First-principles data

CSi$_{7}$ (P$\bar{4}$3m); GFN1-xTB (tight binding); Poisson's ratio (Voigt–Reuss–Hill average): 0.290; empirically estimated Vickers hardness: 7.818 GPa; longitudinal sound velocity v$_{l}$ (polycrystalline): 8.735 km s⁻¹; transverse wave speed c$_{T}$ in a polycrystalline solid: 4.753 km s⁻¹; elastic-constant Debye temperature T$_{D}$: 592.7 K
Ge2SiN4 (I-42d); LAK; calculated E$_{g}$: 3.27 eV
Ni2AsSb (P-6m2), at 8 GPa; DFT (PBEsol); lattice parameter a: 3.699 angstrom; unit cell dimension c: 4.942 angstrom; mass density: 8.905 g/cm^3; mean nearest-neighbour distance: 2.415 angstrom; min. Ni–1NN distance: 2.363 angstrom; longest Ni bond length in the first coordination shell: 2.579 angstrom
IrCoAl2 (Fm-3m), +2% uniaxial strain along [111]; MACE-MPA-0 (machine-learned potential); E(ε) − E(0): 4.830 meV atom⁻¹; stress along the uniaxial loading direction (positive for tension): 5.868 GPa